Computed values

At the HSE level, the (010) surface of orthorhombic HPbOI (Pnma) (10.4 Å thick layer) shows a specific surface energy of 0.20 J/m^2.
According to HSE, As substituting for In in delafossite CuInO2 (R-3m) (1 in 7) has a computed largest energy gap near the Fermi level of 2.402 eV and a computed occupied-unoccupied gap of 2.402 eV.
According to GGA-PBEsol, Se_As in orthorhombic InGa5P4As2 (C222) (1 out of 4) (remark: doubtful) has a ΔE_sub of 0.39 eV.
According to GGA-PBEsol, tetragonal SrMgTiPt2 (I-4m2) has a formation energy per atom of -0.70 eV atom⁻¹.
According to GGA-PBEsol, the (11-20) surface of RbEuS2 (R-3m) (4.1 Å film) has an E_vac − E_CBM of 4.40 eV.
At the HSE level, cubic ThSe (Pm-3m) (remark: doubtful: it includes the strain energy of another functional's geometry) shows a formation energy per atom of -1.58 eV atom⁻¹.
At the SevenNet-l3i5 (machine-learned potential) level, a neutral Pd-on-In antisite in SrPd4In (F-43m) (24-atom cell, from the pure elements) shows a formation energy E_f of 1.24 eV.
According to HSE, Cl_Se (site 2 of 5) in trigonal Cd3Zn3Se5Te (P3m1) (1 out of 15) (remark: doubtful: it includes the strain energy of another functional's geometry) has a ΔE_sub of 1.20 eV.
At the r²SCAN level, the (100) surface of tetragonal ordered Hf0.5Ti1.5P (I4mm) (5.4 Å thick layer) shows a mean NN distance of 2.579 angstrom, a film thickness t from the outermost nuclear positions of 4.034 angstrom and a shortest interatomic distance of 2.483 angstrom.
At the mBEEF level, Ti_Ca in cubic CaSiO3 perovskite (1 out of 8) shows a net spin magnetic moment per cell of 2 μ_B and a largest single-site spin moment (m_max) of 1.724 μ_B.
According to r2SCAN+SOC, neutral Ge_i in tetragonal BaMg4Ge2Si (P4/mmm) (32-atom cell, chemical potentials of the pure elements) has a formation energy E_f of 1.43 eV.
According to GGA-PBEsol, a thin (010)-oriented layer of Cu2SiS3 (film thickness ~11 Å, plane indexed on the ordered lattice, Se replacing the outermost S atoms) has a VBM depth below vacuum of 4.40 eV.
According to mTASK, In_Cd (site 2 of 2) in monoclinic MgCd2Hg2Te5 (Cm) (1 out of 6) has a computed largest energy gap near the Fermi level of 0.616 eV and a computed occupied-unoccupied gap of 0.000 eV.
According to HSE, bcc Ti has a computed VBM–CBM gap of 0.00 eV. In experiments on it, the band gap is 0 eV (β (bcc), metallic, no gap).
At the r²SCAN level, monoclinic Pb3Cd5S6Te2 (Cm) shows a lattice constant a of 29.64 angstrom, a unit cell dimension b of 4.280 angstrom and a lattice constant c of 7.310 angstrom.
According to r²SCAN, the (11-20) surface of LaRuSbO6 (P312) (5.3 Å film) has a net magnetization of 0.22 μ_B/atom.